Simulation summary

1. monoclinic bismuth pyrotitanate (Bi2Ti2O7) (P21), temperature: 300, mass of: Bi, mass: 139.0: Boltzmann equation in the hybrid HSE06, with Bi's mass set to 139 proportion of lattice thermal conductivity due to interband phonon tunnelling at 300 K (Boltzmann transport, HSE06, modified mass for one element) 63.93 %, four-phonon scattering fraction for heat-carrying phonons at 300 K (BTE, HSE06, one element's mass changed) 15.0 %, phonon mean free path at 50% cumulative lattice thermal conductivity at 300 K (BTE, HSE06, one element's mass changed) 11.6 nm, HSE06 phonon BTE thermal conductivity in the a direction at 300 K with a modified mass for one atomic species 1.90 W/mK, b-axis lattice thermal conductivity κ_lat at 300 K with mass substitution on one element (HSE06, phonon BTE) 1.24 W/mK, HSE06 phonon thermal conductivity in the c direction at 300 K from the Boltzmann transport equation with the mass of one atomic species changed 1.19 W/mK
2. monoclinic vanadium(III) oxyfluoride (VOF) (P21/m): r²SCAN+U+rVV10 K0 172 GPa
3. monoclinic Be2Mn2Al3Rh5Se16 (001) (P2/m): r2SCAN meta-GGA surface energy σ 0.59 J m⁻²
4. monoclinic aluminum orthoborate (AlBO3) (C2/m): a fit to the RPA's screening (on r²SCAN's bands) range-separation parameter of the model dielectric function 1.57 Å⁻¹
5. monoclinic Ba3Nb5O14N (P2): r²SCANh volume 14.1 Å3/atom
6. tetragonal CdZnS2 (P-4m2): HSE06 hybrid DFT theoretical direct band gap 2.54 eV
7. KNaIn2O4 (R-3m): r2SCAN meta-GGA ρ 5.51 g cm⁻³, E_hull (compound itself excluded from the hull) 2 meV atom⁻¹, cohesive energy Ec 4.11 eV/atom
8. cubic magnesium sulphide (MgS) (F-43m): HSE06 hybrid DFT theoretical direct band gap 4.53 eV, ρ 2.06 g cm⁻³, E_hull (compound itself excluded from the hull) 22 meV atom⁻¹ [expt.: MgS (cubic, Fm-3m): density = 2.68 g/cm³ (298 K)]
9. trigonal In2PTe (P-3m1): r²SCAN+rVV10 ρ 5.26 g cm⁻³, E_hull (compound itself excluded from the hull) 40 meV atom⁻¹, cohesive energy Ec 3.19 eV/atom
10. tetragonal AlSiC2 (P-4m2): r²SCAN, from the Fermi surface directionally averaged Drude plasma energy 4.47 eV
11. monoclinic lanthanum tantalate (LaTaO4) (C2/c): r2SCAN meta-GGA K0 136 GPa
12. orthorhombic ZnBeTe2 (Pna21): r2SCAN meta-GGA ΔHf -0.51 eV/atom
13. hexagonal La5CuBi3 (P63/mcm): GGA-PBEsol K0 58 GPa
14. rhombohedral NaBaTiTaO6 (R3m): r²SCAN+rVV10 volume 12.5 Å3/atom
15. PtTiO4 (Cmmm), temperature: 300: r2SCAN meta-GGA phonon thermal conductivity along the c axis at 300 K from r2SCAN Boltzmann transport calculations 36.88 W/mK
16. rhombohedral CsK8Br (0001) (R-3m): r2SCAN meta-GGA surface energy σ 0.11 J m⁻²